DFT results

- LaMnSbO6 (P312), (11-20) face, slab thickness = 10.2 Å: PBEsol+DMFT largest screened d-shell local moment in the paramagnetic phase 2.966 μB, max. d-shell μ_inst 3.155 μB
- Nb2CrFe3 (R-3m), Mo on the Cr site (Mo_Cr), 1/4 substitution: r²SCAN N(E) within ~0.4 eV of EF 1.250 states/eV per atom
- B8P6SbAs (Amm2): HSE06 computed Eg 1.7 eV
- Fr2NbSeBr5 (I4mm), (100) face, slab thickness = 15.1 Å: HSE06 computed Eg 2.4 eV
- ordered AlP0.5As0.5 (P-1): LDA N(E) within ~0.4 eV of EF 0.217 states/eV per atom
- ordered Sc2Te0.75Se2.25 (C2): HSE06 Te–neighbour distance averaged over the 4 closest atoms 2.884 angstrom, Se–neighbour distance averaged over the 4 closest atoms 2.721 angstrom
- TaRuRhGe, (100)-cut slab, approximately 8 Å thick: r²SCAN work function Φ 4.6 eV
- CaAg2S2 (P-3m1): PBEsol (remark: without LO-TO splitting) highest phonon wavenumber at q = 0 (without LO–TO splitting) 259 cm⁻¹
- Sc5Cu2 (C2/c), neutral He interstitial (He_i), simulation box of 28 atoms: r²SCAN maximum atomic displacement in the host lattice 0.126 angstrom
- β-dinickel diphosphate: vdW-DF-cx (remark: not the ground state) computed Eg 0.7 eV
- magnesium metavanadate (MgV2O6) (C2/c), (001) face, slab thickness = 10.8 Å: PBEsol specific surface energy 0.8 J/m^2
- Mn2Ga5 (P4/mbm), vanadium on the Mn site, 1/12 substitution: r²SCAN substitutional energy -0.4 eV
- Sc2Ni2BiSb (R3m), neutral Sb-on-Sc antisite defect (Sb_Sc) (10-fold site), simulation box of 24 atoms: AM05 computed widest band gap in the vicinity of the Fermi level 0.244 eV, computed highest occupied to lowest unoccupied eigenvalue gap 0.244 eV
- La2RuIr3 (P6_3/mmc), (10-10) face, slab thickness = 14.1 Å: HSE06 work function Φ 2.7 eV
- Cd7S4Se2Te (R3m), neutral S-on-Se antisite defect (S_Se) (site 2 of 2), simulation box of 42 atoms: PBEsol computed highest occupied to lowest unoccupied eigenvalue gap 0.000 eV
- RhPt4 (I4/m): PET-OMat-S (machine-learned potential) mean atomic volume 15 Å^3/atom